Calculated properties

[DFT (PBE)] tantalum vanadium carbide TaVC2 [R-3m, rhombohedral]: density of states within about 0.2 eV of the Fermi energy = 0.415 states/eV per atom, Fermi-surface average of v_F = 4.846 10⁵ m/s
[DFT (PBE)] indium gallium arsenide In2Ga5As7 [P1, triclinic], neutral arsenic-site vacancy (site 7 of 7), calculated in a cell of 28 atoms: average outward relaxation of the first-neighbor shell around the defect = -0.019 Å, maximum atomic displacement in the host lattice = 0.539 Å
[DFT (PBE)] FeSbO4, (110) film, about 7 Å thick (on the ordered crystal's own axes), with Se for the outermost O: vacuum work function = 4.86 eV
[r2SCAN meta-GGA] strontium calcium titanium oxide SrCaTi2O6 [I-42m, tetragonal], (100) surface, d_slab = 8.2 Å: ionization energy = 6.37 eV
[DFT (PBEsol)] scandium indium oxide ScInO3 [R3c, rhombohedral], (11-20) surface, d_slab = 5.4 Å: conduction band minimum below the vacuum level = 4.52 eV
[DFT (PBEsol)] ε-Fe2N-type W2C, sulfur substitutional on carbon (site 1 of 2), 1 out of 9: density of states within about 0.4 eV of the Fermi energy = 0.527 states/eV per atom
[r2SCAN meta-GGA] zirconium tin sulfide ZrSnS4 [Imma, orthorhombic], (110) surface, d_slab = 5.1 Å (remark: doubtful: it includes the strain energy of another functional's geometry): γ_surf = 0.41 J m-2
[DFT (PBEsol)] LiNaClBr [R3m, rhombohedral], selenium substitutional on bromine, doped at 1 in 7, biaxially strained by -1.5% in the (0001) plane: net μ_spin per cell = 1 μB, maximum local spin moment = 0.799 μB
[MACE-MPA-0 (machine-learned potential)] InAlO3 [P63/mmc], neutral Al-on-In antisite, 30-atom cell, from the pure elements: formation energy = -3.06 eV
[HSE06@PBE] ordered KCl0.5Br0.5(11-20) surface [R-3m, rhombohedral], d_slab = 4.5 Å: conduction band minimum below the vacuum level = 1.38 eV
[DFT-LDA] NbWS2Se2 [Pm]: density of states within about 0.4 eV of the Fermi energy = 0.384 states/eV per atom
[optB88-vdW] ScAl3N4 [Cm], (010) surface, 6.4 Å film (remark: doubtful: it includes the strain energy of another functional's geometry): γ_surf = 2.13 J m-2